rev-vdW-DF2 run on elementary step CH2C(CH2)C(CH)CH* → CH2C(CH2)CCH* + CH* on the Ru/Si-terminated (110) surface of RuSi in the CsCl structure type (remark: not checked against measurements; the surface itself rearranges) finished: ΔE of reaction with adsorbates at infinite separation = 0.47 eV
RPBE//r²SCAN+rVV10 run on Si(100)-(2×1), with one OH and one H on each dimer, and every OH on the same side of the row, reaction O-H* + MgCp2 → O-Mg(C5H5)* + CpH (first ligand exchange), 1.18 nm² cell (remark: not checked against measurements) finished: ΔE from infinitely separated reactants to infinitely separated products = -0.54 eV, reaction energy from isolated reactants to adsorbed products (before desorption) = 0.34 eV, E_des of the gas-phase product = -0.88 eV
RPBE//rev-vdW-DF2 run on decomposition of surface-bound CHCHCHCHCHCHO to surface-bound CHCHCHCHCHCO and hydrogen adatom on Rh(111) (remark: not checked against measurements) finished: ΔE of reaction with adsorbates at infinite separation = -0.37 eV
rev-vdW-DF2 run on splitting of cyclo[CCH2CHCHCHCHCHCH] into cyclo[CCH2CCHCHCHCHCH] and atomic hydrogen on silicon-terminated PtSi(011) (all species adsorbed, axes b < a < c) (remark: not checked against measurements) finished: ΔE of reaction with adsorbates at infinite separation = 0.36 eV
ωB97M-V//r²SCAN+rVV10 run on amorphous HfO2 with 6.7 OH per nm², reaction O-H* + Ru(tmm)(CO)3 → O-Ru(CO)3(tmm·H)* (Ru(tmm)(CO)3 = tricarbonyl(trimethylenemethane)ruthenium) at a full inhibitor layer of 3-hexyne (bound by hexyne + H* → C6H11*; 2.5 per nm²), less one molecule per cell,, 1.19 nm² cell (remark: not checked against measurements; one patch of a glass that a learned potential made) finished: reaction energy from the separated reactants to the adsorbed products = -0.31 eV
optB88-vdW//r²SCAN+rVV10 run on a-Ta2O5 slab with 4.7 surface OH per nm², reaction O-H* + MoO2Cl2 → O-MoO2Cl* + HCl at a full inhibitor layer of bis(dimethylamino)dimethylsilane (bound by SiMe2(NMe2)2 + H* → SiC4H12N* + C2H7N; 3.1 per nm²), 1.27 nm² cell (remark: not checked against measurements; one patch of a glass that a learned potential made; the slab has a lower form) finished: reaction energy from the separated reactants to the adsorbed products = 0.39 eV
optB88-vdW//rev-vdW-DF2 run on the reaction Si(CH3)(OH)* → SiCH3* + OH* on W(110) (remark: not checked against measurements) finished: ΔE of reaction with adsorbates at infinite separation = -0.68 eV
RPBE//rev-vdW-DF2 run on *NH3 + *F → *NH2 + *HF on Ir(211) (remark: not checked against measurements) finished: ΔE of reaction with adsorbates at infinite separation = 0.20 eV
r²SCAN+rVV10//rev-vdW-DF2 run on reaction MoCp(CO)2* → Mo(CO)2* + (Cp)* on Mo(111) (remark: this method puts whole depositions too far uphill) finished: ΔE of reaction with adsorbates at infinite separation = 0.07 eV
optB88-vdW//rev-vdW-DF2 run on C6* chain scission to 2 CCC* on Ru(0001), chain-C6: a chain of bare carbon atoms (remark: not checked against measurements) finished: ΔE of reaction with adsorbates at infinite separation = -0.37 eV
rev-vdW-DF2 run on dissociation of adsorbed CH2CCHCCH2 into CH2CCHCCH* and H* on Al-terminated RuAl(100) (remark: not checked against measurements) finished: ΔE of reaction with adsorbates at infinite separation = 0.21 eV
r²SCAN+rVV10//rev-vdW-DF2 run on dissociation of adsorbed CH2OH into adsorbed CH2 and OH on the Al-terminated Al3Ta(110) surface (remark: not checked against measurements) finished: ΔE of reaction with adsorbates at infinite separation = -1.40 eV
RPBE//rev-vdW-DF2 run on H transfer to the surface, SiH3OC(CF3)(CHC(CF3)(O))* → SiH2OC(CF3)(CHC(CF3)(O))* + H*, on Cu(111) (remark: not checked against measurements) finished: ΔE of reaction with adsorbates at infinite separation = -1.15 eV
rev-vdW-DF2 run on CH2C(C)NC(ads) → CH2CC(ads) + CN(ads) on mixed-terminated (Co/Si) CoSi(100) (remark: not checked against measurements) finished: ΔE of reaction with adsorbates at infinite separation = 0.52 eV
optB88-vdW//r²SCAN+rVV10 run on amorphous MoO3 with 4.1 OH per nm² (a model of molybdenum's native oxide), reaction [C6H5N]H* + MoO2Cl2 → [C6H5N]MoO2Cl* + HCl at a full inhibitor layer of aniline (bound by aniline + OH* → C6H6N* + H2O; 2.7 per nm²), less one molecule per cell,, 1.46 nm² cell (remark: not checked against measurements; one patch of a glass that a learned potential made) finished: reaction energy from the separated reactants to the adsorbed products = 0.13 eV, overall energy change of reaction from isolated reactants to isolated products = 0.47 eV
optB88-vdW//rev-vdW-DF2 run on H abstraction from adsorbed AlH2(N(CH3)2), giving AlH(N(CH3)2)* + H*, on Al/Ni-terminated NiAl(110) (remark: this method puts whole depositions too far uphill) finished: ΔE of reaction with adsorbates at infinite separation = 0.01 eV
RPBE//r²SCAN+rVV10 run on 4H-SiC(0001) with single-bilayer steps and hydrogen passivation everywhere but the reaction site, reaction CH3* → CH2* + H* (decomposition of an adsorbed fragment; the group's H moves to a surface C atom that is two bonds from its site) at two neighbouring atoms of a step's edge (C-CH3 and bare C), 2.62 nm² cell (remark: not checked against measurements) finished: reaction energy = -0.21 eV
optB88-vdW//r²SCAN+rVV10 run on amorphous Si3N4 with 4.3×10¹⁴ cm⁻² NH2 and 4.3×10¹⁴ cm⁻² NH, reaction N-H* + HfCl4 → N-HfCl3* + HCl at a full inhibitor layer of methanesulfonic acid (bound by MeSO3H + NH2* → CH3SO3* + NH3; 3.4 per nm²), less one molecule per cell,, 1.16 nm² cell (remark: not checked against measurements; its edge-sharing tetrahedra may be unusually reactive; one patch of a glass that a learned potential made; the slab has a lower form) finished: reaction energy from the separated reactants to the adsorbed products = -0.54 eV, overall energy change of reaction from isolated reactants to isolated products = -0.06 eV
ωB97M-V//r²SCAN+rVV10 run on otherwise clean AlN(10-10), reaction C2H5* + H* → C2H6(g) (recombinative desorption) at two bonded surface atoms (Al-C2H5 and N-H), 1.23 nm² cell (remark: not checked against measurements) finished: reaction energy to the separated products = 1.68 eV, ΔEr to the adsorbed product state, prior to desorption = 1.14 eV, desorption energy of the gas-phase product = 0.54 eV
rev-vdW-DF2 run on the reaction Ti(NH2)I* → Ti(NH2)* + I* on N/Ti-terminated TiN(100) (remark: this method puts whole depositions too far uphill) finished: ΔE of reaction with adsorbates at infinite separation = 1.42 eV
HSE06-D3(BJ)//r²SCAN+rVV10 run on amorphous SiO2 with 4.1 OH per nm², reaction OH* + HCOOH → O2CH* + H2O, 1.45 nm² cell (remark: not checked against measurements; one patch of a glass that a learned potential made; other bonds change too; the slab has a lower form) finished: reaction energy from the separated reactants to the adsorbed products = -0.45 eV, overall energy change of reaction from isolated reactants to isolated products = 0.09 eV, E_des of the gaseous product = 0.54 eV
r²SCAN+rVV10//rev-vdW-DF2 run on HI_ads → H_ads + I_ads on the (0001) surface of cobalt (remark: not checked against measurements) finished: ΔE of reaction with adsorbates at infinite separation = -2.28 eV
rev-vdW-DF2//r²SCAN+rVV10 run on a-Al2O3 slab with 7.2 surface OH per nm², reaction O-[C4H12NSi]* + MoOCl4 → O-MoOCl3* + [C4H12NSi]Cl at a full inhibitor layer of bis(dimethylamino)dimethylsilane (bound by SiMe2(NMe2)2 + H* → SiC4H12N* + C2H7N; 1.8 per nm²), less one molecule per cell,, 1.11 nm² cell (remark: not checked against measurements; one patch of a glass that a learned potential made; other bonds change too; the slab has a lower form) finished: reaction energy from the separated reactants to the adsorbed products = -0.84 eV, overall energy change of reaction from isolated reactants to isolated products = -0.19 eV
optB88-vdW//rev-vdW-DF2 run on the reaction Si2* → 2 Si* on Ni/Si-terminated NiSi(111) (remark: not checked against measurements; an adsorbate's atoms are at most weakly bonded to each other) finished: ΔE of reaction with adsorbates at infinite separation = -0.47 eV